Calculated properties

## freestanding ZrO$_{2}$ membrane with (100) faces and 6 cation layers, derived from the polar oIII polymorph (Pca2_1), polar axis c, 1×2 cell, bare, doped with 2 N for O and 1 O vacancy per 51 Å² cell, dopants in the outermost cation layer
one-shot HSE06 on r²SCAN+rVV10 orbitals and geometries results
remark: the same calculation in r2SCAN+rVV10 missed its lab check; the doped film is only metastable; the doped film is only metastable with the dopants in the middle
segregation energy (mid-slab reference, negative values favourable): -0.356 eV per N

## vacuum-separated Hf$_{0.5}$Zr$_{0.5}$O$_{2}$ (101) slab containing 6 cation planes and constructed from the tetragonal structure (space group P42/nmc), indexed on a 3.6 × 3.6 × 5.2 Å cell, Hf and Zr in alternate planes, bare, doped with 2 N for O and 1 O vacancy per 45 Å² cell, dopants in the outermost cation layer
r²SCAN+rVV10 results
remark: this method missed its lab check; the doped film is only metastable; the doped film is only metastable with the dopants in the middle
segregation energy (mid-slab reference, negative values favourable): -0.340 eV per N